Calculated properties

We ran GGA-PBEsol on a neutral calcium antisite on the tin site (Ca_{Sn}) in Ca2Pd4InSn (space group No. 164) (32-atom simulation cell) and found that its D(E) averaged from about 0.4 eV below to about 0.4 eV above EF is 0.463 states/eV per atom.

When arsenic replacing nitrogen (As_{N}) (site 1 of 3) in In2NP (space group No. 156) (substitution level 1/9) is calculated with PET-OMat-S+D3(BJ) (machine-learned potential), the energy of substitution is -0.71 eV.

We ran GGA-PBEsol on the CoPt4Pd(110) surface (space group No. 123) (5.8 Å slab) and found that its calculated bandgap is 0.00 eV.

We ran GGA-PBEsol on a neutral aluminum antisite on the platinum site (Al_{Pt}) in Rh2PtAl (space group No. 119) (vs. pure elements, 32 atoms/cell) and found that its energy of formation is -0.90 eV.

When CaIr2SiGe (space group P4/nmm) is calculated with HSE, the D(E) averaged from about 0.2 eV below to about 0.2 eV above EF is 0.370 states/eV per atom.

We ran GFN1-xTB (tight binding) on Ti5MoSe8 (space group No. 1) (distant dopant pair) and found that its D(E) averaged from about 0.4 eV below to about 0.4 eV above EF is 2.292 states/eV per atom.

We ran PET-MAD-S 1.6+D3(BJ) (machine-learned potential) on La2H4BrCl (space group No. 10) and found that its bulk modulus is 32 GPa.

We ran HISS+SOC on the Mg2TaN3(010) surface (space group No. 12) (13.9 Å slab) (remark: doubtful: it includes the strain energy of another functional's geometry) and found that its surface formation energy is 3.55 J/m².

When the MoMn2Ga(110) surface (space group No. 225) (4.1 Å slab) is calculated with GGA-PBEsol (remark: doubtful), the D(E) averaged from about 0.2 eV below to about 0.2 eV above EF is 1.010 states/eV per atom, the spin polarization near the Fermi level is 6.16 % and the maximum local spin moment is 1.956 μ_B.

We ran HSE on SrAg2Zn (space group No. 166) (remark: doubtful: it includes the strain energy of another functional's geometry) and found that its heat of formation is -0.20 eV per atom.

When the Tl2MnSiSe4(100) surface (space group No. 121) (4.0 Å slab) is calculated with GGA-PBEsol (remark: not the ground state), the ionization potential is 4.85 eV.

When silicon replacing arsenic (Si_{As}) (6-fold site) in As2SSe2 (space group No. 12) (substitution level 1/12) is calculated with r2SCAN+D4, the calculated largest energy gap near the Fermi level is 0.661 eV and the calculated highest occupied to lowest unoccupied eigenvalue gap is 0.000 eV. When undoped As2SSe2 (amorphous) is measured, the optical gap is 1.62 eV (298 K, glass; edge at 15% transmission, 0.178 cm thick (absorption about 8 cm-1), optical transmission).

When iron replacing ruthenium (Fe_{Ru}) in RuAgF6 (space group No. 163) (substitution level 1/6) is calculated with r²SCAN, the energy of substitution is -0.45 eV.

When the (001) surface of Ag2CuIn4 (space group C2/m) (10.5 Å film) is calculated with GGA-PBEsol (remark: doubtful), the D(E) averaged from about 0.2 eV below to about 0.2 eV above EF is 0.424 states/eV per atom.

We ran r2SCAN+D3(BJ) on a neutral scandium vacancy defect (Vac_{Sc}) (site 1 of 3) in Sc5S7 (space group No. 12) (Sc-rich case, periodic cell with 36 atoms) and found that its energy of formation is 4.35 eV.

When a neutral interstitial hydrogen atom (H_{i}) in NbWIrO9 (space group No. 143) (36-atom simulation cell) is calculated with r²SCAN, the greatest distance moved by any host atom is 0.310 Å.